Calculated properties

| compound | symmetry | case | method | remark | result |
|---|---|---|---|---|---|
| ScRhCuSi2 | I-4m2 | neutral Si-on-Rh antisite, 25-atom cell, from the pure elements | r2SCAN | - | ΔE_f 2.03 eV |
| PbSn2ZnS4 | Cm | neutral S vacancy (site 4 of 4), 32-atom cell, from the pure elements | HSE06 | - | ΔE_f 2.26 eV |
| SrCaGa4O8 | #44 | neutral oxygen self-interstitial, 28-atom host supercell, chemical potentials taken from the elemental phases | r2SCAN | - | ΔE_f 1.23 eV |
| hexagonal WO3 | #191 | manganese-for-tungsten substitution, 16.7% Mn substitution | r²SCAN+rVV10 | doubtful: the moment doesn't fit the electron count, so bands are partly filled on this k-mesh | net spin magnetic moment per cell 1.444 Bohr magnetons; largest local spin magnetic moment μ_spin 2.242 Bohr magnetons |